DFT results

Calculations on monoclinic ScSr₂KCl₈ (space group #10) with r²SCAN+rVV10 yield an energy separation ΔE to the next valence band of 0.18 eV. Calculations on orthorhombic KAl(CO₃)(OH)₂ (potassium aluminum carbonate hydroxide) (space group #63) with r²SCAN yield an energy separation ΔE to the next valence band of 0.08 eV. With r²SCAN+rVV10, we obtain for trigonal InScGeBr₆ (space group #149) an energy separation ΔE to the next valence band of 1.14 eV. With r²SCAN+rVV10, we obtain for tetragonal CuLi₂NaBr₄ (space group #121) an energy separation ΔE to the next valence band of 0.00 eV. Calculations on rhombohedral TaInMg₂O₆ (space group #146) with r²SCAN yield an energy separation ΔE to the next valence band of 0.00 eV. Calculations on Ti3Sn7O20 (space group Cmmm) with r²SCAN yield an energy separation ΔE to the next valence band of 0.06 eV. Calculations on tetragonal NdPrO₂Cl₂ (space group #99) with r²SCAN yield an energy separation ΔE to the next valence band of 0.00 eV. Calculations on orthorhombic BaO₃ (space group #41) with r²SCAN yield an energy separation ΔE to the next valence band of 0.46 eV. With r²SCAN+rVV10, we obtain for monoclinic C₁₂H₆N₄ (space group #14) an energy separation ΔE to the next valence band of 0.00 eV. With r²SCAN, we obtain for Fr2AgInF6 (space group Fm-3m) an energy separation ΔE to the next valence band of 0.00 eV. With r²SCAN+rVV10, we obtain for monoclinic Sc₂BiRb₃Se₆ (space group #12) an energy separation ΔE to the next valence band of 0.16 eV. With r²SCAN, we obtain for tetragonal Sr₂NF (strontium nitride fluoride) (space group #141) an energy separation ΔE to the next valence band of 0.00 eV. Calculations on triclinic C₁₂H₁₂ClNO₃ (space group #2) with r²SCAN+rVV10 yield an energy separation ΔE to the next valence band of 0.11 eV. With r²SCAN, we obtain for orthorhombic MgLiAsO₄ (space group #63) an energy separation ΔE to the next valence band of 0.07 eV. With r²SCAN, we obtain for monoclinic NbCaF₇ (space group #11) an energy separation ΔE to the next valence band of 0.11 eV. Calculations on Ca5Si2O8(CO3) (space group P21/c) with r²SCAN yield an energy separation ΔE to the next valence band of 0.00 eV. With r²SCAN+rVV10, we obtain for monoclinic C₇H₇NO₄S (space group #14) an energy separation ΔE to the next valence band of 0.00 eV. With r²SCAN, we obtain for triclinic Ag₄TeSe₂ (space group #1) an energy separation ΔE to the next valence band of 0.11 eV. With r²SCAN, we obtain for monoclinic ZrGaBiO₅ (space group #15) an energy separation ΔE to the next valence band of 0.47 eV. Calculations on monoclinic C₂H₂F₅N₃S (space group #14) with r²SCAN+rVV10 yield an energy separation ΔE to the next valence band of 0.00 eV. Calculations on monoclinic SrTlF₅ (space group #15) with r²SCAN yield an energy separation ΔE to the next valence band of 0.04 eV. Calculations on orthorhombic AlSc₃C₃ (space group #62) with r²SCAN yield an energy separation ΔE to the next valence band of 0.00 eV. With r²SCAN+rVV10, we obtain for rhombohedral YTlNa₂Cl₆ (space group #148) an energy separation ΔE to the next valence band of 0.77 eV. With r²SCAN, we obtain for La3Hf2O4N3 (space group Imm2) an energy separation ΔE to the next valence band of 0.20 eV. With r²SCAN+rVV10, we obtain for Rb4Au2ICl (space group P2/m) an energy separation ΔE to the next valence band of 0.29 eV. With r²SCAN+rVV10, we obtain for BaPdTe (space group P-6m2) an energy separation ΔE to the next valence band of 0.00 eV. With r²SCAN, we obtain for monoclinic VNaOF₄ (space group #14) an energy separation ΔE to the next valence band of 0.00 eV. With r²SCAN, we obtain for rhombohedral ZnYAsO (space group #166) an energy separation ΔE to the next valence band of 0.00 eV. With r²SCAN, we obtain for monoclinic Cu₂AgHS₂O₁₀ (space group #12) an energy separation ΔE to the next valence band of 0.00 eV. Calculations on orthorhombic Mo₂Ba₄Na₂O₁₁ (space group #38) with r²SCAN yield an energy separation ΔE to the next valence band of 0.00 eV. Calculations on monoclinic Cd₆Sr₁₁Sb₁₂ (space group #12) with r²SCAN+rVV10 yield an energy separation ΔE to the next valence band of 0.07 eV. With r²SCAN, we obtain for monoclinic InNaAs₂O₇ (space group #15) an energy separation ΔE to the next valence band of 0.00 eV.